DFT results

| Crystal | Symmetry | System | Theory | Remark | Result |
|---|---|---|---|---|---|
| *CCHCCH2O + *O → *CCHCCHO + *OH on Ru(10-11) | - | - | RPBE//rev-vdW-DF2 | not checked against measurements | reaction energy for separately adsorbed reactants and products 0.15 eV |
| gas-phase ion-pair process e⁻ + Fe(NO)2 → Fe(NO)⁺ + NO⁻ + e⁻ | - | - | ωB97M-V//ωB97X-D3(BJ) | not checked against measurements; spin-contaminated | thermochemical threshold at 0 K 9.35 eV |
| the gas-phase dissociation ScBr → Sc + Br | - | - | ωB97M-V//ωB97X-D3(BJ) | not checked against measurements; includes a large, rough spin-orbit shift; a ground state's spin is unsure | bond dissociation energy D_0 3.69 eV |
| amorphous In-Ga-Zn oxide (In:Ga:Zn = 5:1:3) | - | O atom (bonded to 4 In; 3.57 Å from the defect) at interstitial H (charge +1; as a hydroxyl; nearest metals Zn at 2.3 Å, Zn at 2.6 Å, In at 2.6 Å, In at 2.6 Å and Ga at 2.8 Å) | r2SCAN | such values missed their lab check; a learned potential made the glass; the sign means little, as η is near 1 | ¹⁷O NMR quadrupolar coupling parameter C_Q 2.49 MHz; quadrupole asymmetry parameter η 0.93 |
| h-BN | P6_3/mmc | Fe interstitial | r2SCAN+rVV10 | this charge state isn't settled | distance between Fe and its nearest neighbor N in the +2 charge state 2.23 angstrom; distance between Fe and its nearest neighbor B in the -1 charge state 2.01 angstrom |
| monoclinic HfO2 | P2_1/c | Cu substitutional on Hf | DD-RSH-CAM | the carriers may be the host's own; a charge may not be stable; a further charge may be stable; this method missed its lab check | highest stable charge state 3 e |
| BrF3 bound to hydroxylated α-Al2O3(0001), areal density of bridging OH 15.3/nm² | - | not dissociated, surface concentration 0.73E14 cm-2 | r2SCAN+rVV10 | - | net Bader charge of the adsorbate -0.25 e; VL shift upon adsorption 0.98 eV |
| aqueous hydrolysis of the silicon–nitrogen bond by H2O in silicon nitride modeled as the Si(NH2)3-NHSi(NH2)3 cluster | - | 3 additional explicit water molecules, pure water, associative mechanism | LC-ωPBE-D3(BJ)/SMD//B3LYP-D4 | this method missed its lab check; ωB97M-V's Si-N barriers are far below those from measured etch rates | Gibbs free energy of activation ΔG‡ at 25 °C for the greatest climb from the reactants or any previously reached minimum 69.0 kJ mol⁻¹; log10 k (Eyring, per bond, k in s⁻¹, 25 °C, pure water) 0.7 |
| gas-phase dissociative electron attachment e⁻ + Zn(CH2Ph)Cl → Zn(CH2Ph) + Cl⁻ | - | - | ωB97M-V//ωB97X-D3(BJ) | not checked against measurements | thermochemical threshold at 0 K 1.00 eV |
| amorphous SiBCN with 8% H (modelled as Si28B24N54C8H10) | - | reaction B-N + H2 → B-H + H-N of one molecule with one B-N bond, at one 1.44 Å bond picked for a low product, with the attacked B bonded to 2 N and 1 C, and the leaving N to 1 H and 2 B at angles of 104° and 114° to the bond | r2SCAN on r2SCAN+rVV10 geometries | not checked against measurements; the glass is a bond-switching model; this glass's gap and easiest reactions may be those of defects | relative energy ΔE of the reactant complex (free gas + empty glass = 0) 0.17 eV |
| Al substituting for one Si atom at a depth of 5.1 Å in Si/Ti-terminated Ti5Si3(0001) | - | - | RPBE on rescaled rev-vdW-DF2 geometries | the same calculation in rev-vdW-DF2 missed its lab check on pure metals | substitution energy E_sub (Al on the Si site, elemental solid reference states) 1.27 eV |
| diamond cubic Si | Fd-3m | Ga-In pair (Ga_Si–In_Si), charge -1, spin 1/2, about C3v symmetry, nucleus: Si with 4 Si at 2.34 to 2.36 Å, 6.19 Å from the atom with the most spin, mean of 3 alike | PBEsol on HSE06 geometries | - | Voronoi spin population of the atom 0.025 electrons |
| a-In-Zn-O (cation ratio In:Zn = 1:5) | - | Zn atom (bonded to 4 O at 1.97 to 2.09 Å), pristine, quenched model 2 | LAK on r2SCAN geometries | such values missed their lab check; a learned potential made the glass | C_Q (e²qQ/h) of ⁶⁷Zn 21.7 MHz |
| a-Ga-Zn-O (cation ratio Ga:Zn = 2:1) | - | O atom (neighbours Zn at 1.93 Å (which has 4 O), Ga at 1.96 Å (4 O), Zn at 2.04 Å (4 O), Zn at 2.19 Å (5 O); 3.26 Å from the defect) at an O vacancy (charge +1; the missing O was bonded to 1 Ga and 2 Zn; nearest metals Zn at 1.5 Å, Ga at 2.0 Å, Zn at 2.8 Å, Ga at 3.0 Å and Zn at 3.1 Å) | r2SCAN | a learned potential made the glass; this form is never the stable one in HSE06 | integrated s spin density within the atom's PAW sphere 0.004 electrons; np↑ − np↓ within the atomic PAW sphere 0.057 electrons |
| V_O near the a-HfO2/a-In3GaZn2O8 interface | - | distance to interface 2 = 1.6 Å, in a-In3GaZn2O8, nearest neighbors 1 × Hf, 2 × In, 1 × Zn | HSE06 | one site in one model; one charge is only metastable; the glass itself may hold the carrier; includes a wider rearrangement of the stack; a lower structure may be missing; this method missed its lab check; includes rebonding | ΔQ between the relaxed geometries of charge states +2 and 0 15.0 amu^½ Å |
| (100)-oriented Si0.5Ge0.5 with a 2×1 surface whose dimer atoms each carry one H | - | etch step (*Ge)2(*SiH)GeH + OH(g) → (*Ge)2(*SiH)Ge• + H2O(g) (OH• taking H), 1.22 nm² surface cell | HSE06-D3(BJ)//r2SCAN+rVV10 | not checked against measurements; one random arrangement of the alloy | relative energy of the separated products (separated reactants = 0) -2.11 eV; reaction energy ΔEr (free reactants to adsorbed products, desorption excluded) -2.35 eV; energy required to desorb the volatile reaction product 0.24 eV |
| SiMe3Cl adsorbed on Ge(100)-(2×1), with one H on each dimer atom | - | coverage 0.78 per nm², intact | HSE06-D3//r2SCAN+rVV10 | not checked against measurements | electronic adsorption energy ΔE_ads, exothermic negative -0.47 eV |
| SiICH2CHCH2* → SiCH2CHCH2* + I* on Ni/Si-terminated NiSi(111) | - | - | harmonic transition-state theory on RPBE//rev-vdW-DF2 | a pose that displaces a surface atom is lower; the saddle has no imaginary mode on a rigid slab; the surface itself rearranges | log10(k_rev/s⁻¹) at 300 °C, per site at unit coverages 10.1 |
| amorphous oxide with a metal composition of In:Ga:Zn = 5:1:6 | - | In atom (with a share of the trapped electrons; neighbours O at 2.22, 2.27, 2.31 and 2.62 Å; nearest metal Zn at 2.91 Å; 2.6 Å from the defect) at an O vacancy holding one H (charge -1; as H on metal; the missing O was bonded to 4 In; nearest metals In at 1.7 Å, In at 2.2 Å, In at 2.3 Å, In at 2.6 Å and In at 3.7 Å) | LAK on r2SCAN geometries | such values missed their lab check, which had only other elements; a learned potential made the glass; it may ionize in a larger cell; metals trap two of the electrons, and in HSE06 such forms are almost never as stable as charge +1; the sign means little, as η is near 1 | nuclear quadrupole interaction constant C_Q(¹¹⁵In) 157 MHz; quadrupole asymmetry parameter η 0.91 |
| amorphous oxide with a metal composition of In:Ga:Zn = 2:2:1 | - | O atom (bonded to 1 In, 1 Ga and 2 Zn; 3.67 Å from the defect) at interstitial H (charge -1; as H on metal; nearest metals Zn at 1.9 Å, In at 1.9 Å, In at 2.1 Å, In at 3.2 Å and In at 3.3 Å) | r2SCAN | not checked against measurements; a learned potential made the glass; usually not the lowest form at this charge; without the cell's charged background, about 0.2 eV higher per unit of positive charge; with the core hole its sign may differ | ΔEB(O 1s, initial state) with respect to the pristine-film O average -0.20 eV; initial-state chemical shift of the O 1s XPS binding energy from the same atom's defect-free value -0.09 eV |
| clean C54-TiSi2(001) | - | reaction [C4H9S]* + MoCl5 → Cl* + [C4H9S]MoCl4 at a full inhibitor layer of butanethiol (bound by BuSH → C4H9S* + H*; 5.1 per nm²), 1.57 nm² supercell | optB88-vdW//r2SCAN+rVV10 | not checked against measurements; from a constrained structure, not a true saddle; other bonds change too; the slab has a lower form | ETS − E(separated reactants) -0.03 eV |
| single Mg adatom at a close-packed step on the Mo(110) surface | - | - | PBEsol | - | adsorption energy difference between the foot of the step and the terrace (step minus terrace, negative if the step is favored) -0.643 eV |
| aqueous conversion of [Co(CH2N5)(H2O)5]²⁺ (octahedral, quintet, ligand bound by 1 ring N) to [Co(CH3N5)(OH)(H2O)4]²⁺ (octahedral, singlet, ligand bound by 1 ring N, protonated at ring N) | - | balanced by liquid water; ligand, in any protonation state: 5-aminotetrazolate | r2SCAN-D4/SMD//B3LYP-D4 with no outer waters | not checked against measurements; a ligand is largely a radical, so the oxidation state is only formal | ΔG°(25 °C) -20.7 kJ mol⁻¹ |
| monoclinic (P21/c) Hf0.25Zr0.75O2 with Sr on 3.12% of the cation sites and compensating vacancies on 1.56% of the O sites | - | stress-free, one quasi-random Zr24Hf7SrO63 cell | r2SCAN+rVV10 | - | mean qB(Sr) 1.59 e; mean qB(Zr) 2.68 e; mean qB(Hf) 2.72 e; mean qB(O) -1.35 e |
| substrate-free TiO2 film (tetragonal rutile, P42/mnm) with (110) orientation and 4 layers of cations | - | 2×1 cell, with 2 × (O replaced by 2 F) on each face per 38 Å² cell | one-shot HSE06 on r2SCAN+rVV10 orbitals and geometries | not checked against measurements; the k-mesh can miss a band edge | IP (average of both sides) 9.73 eV |
| an isolated pair of neutral B and Rb atoms | - | lowest electronic state found, classical scattering by the repulsive part of the potential, Rb striking B at rest, by laboratory energy | scalar-relativistic r2SCAN | not checked against measurements | nuclear stopping cross section at 891 eV 453 eV Å²; nuclear stopping cross section at 2672 eV 718 eV Å²; nuclear stopping cross section at 8906 eV 1030 eV Å²; nuclear stopping cross section at 26719 eV 1260 eV Å² |
| a-InGaZnO4 obtained at a quenching rate of 270 K ps⁻¹ | - | O atom (bonded to 2 In, 1 Ga and 1 Zn; 3.39 Å from the defect) at an O vacancy holding one H (charge -1; as H on metal; the missing O was bonded to 2 In and 2 Zn; nearest metals Zn at 1.7 Å, Zn at 1.9 Å, In at 2.7 Å, In at 2.7 Å and Ga at 3.2 Å) | r2SCAN | such values missed their lab check; a learned potential made the glass; metals trap two of the electrons, and in HSE06 such forms are almost never as stable as charge +1; includes a lasting rearrangement of the glass | ¹⁷O NMR quadrupolar coupling parameter C_Q -2.10 MHz; quadrupole asymmetry parameter η 0.41 |
| ZnTe | F-43m | (110) APB, with in-plane displacement from the ideal configuration, biaxial strain ε∥ = +2%, fault repeat distance 30 Å | r2SCAN | not checked against measurements | calculated decrease in band gap 0.784 eV; valence-band offset relative to the perfect crystal (positive when the edge is higher) 0.490 eV; conduction-band-edge shift with respect to the defect-free crystal, ΔE_CBM -0.294 eV |
| amorphous Si3N4 with 4.3 NH2 and 4.3 NH per nm² | - | reaction [CHO2]* + MoO2Cl2 → Cl* + [CHO2]MoO2Cl at a full inhibitor layer of HCOOH (bound by HCOOH + NH2* → CHO2* + NH3; 4.3 per nm²), less one molecule per cell,, 1.16 nm² cell | r2SCAN+rVV10 | not checked against measurements; its edge-sharing tetrahedra may be unusually reactive; one patch of a glass that a learned potential made; the slab has a lower form | ΔE, separated reactants → adsorbed products -0.14 eV |
| orthorhombic antipolar ZrO2 (space group No. 61, Pbca) containing silicon on 6.25% of its cation sites | - | Zr30Si2O64 SQS supercell, one configuration, matched to the polar phase's (111) plane at 0% biaxial strain, own lowest-energy orientation | LDA | not checked against measurements | shortest lattice parameter of the pseudocubic cell 4.989 angstrom; pseudocubic lattice parameter bpc, with apc ≤ bpc ≤ cpc 5.017 angstrom; longest edge of the pseudocubic cell 5.187 angstrom |
| N,N'-dimethyl-2,4-pentanediimine (enamine) adsorbed on α-cristobalite SiO2(101) with 4.9 single silanols per nm² | - | coverage 0.61 per nm², intact | HSE06-D3//r2SCAN+rVV10 | the same calculation in r2SCAN+rVV10 missed its lab check; at best metastable, as a reacted form is lower in r2SCAN+rVV10 | electronic adsorption energy ΔE_ads, exothermic negative -1.19 eV |
| Sn-alloyed anatase TiO2 with 1 Sn on the Ti sublattice per 8 formula units | - | (001)-oriented film under 0% biaxial strain, space group P-42m, axes of the ideal anatase cell with a ≤ b | PBEsol | not checked against measurements | lattice constant a 3.787 angstrom; unit-cell edge length b 3.787 angstrom; c-axis length 9.752 angstrom; cell volume per formula unit 34.97 Å^3 |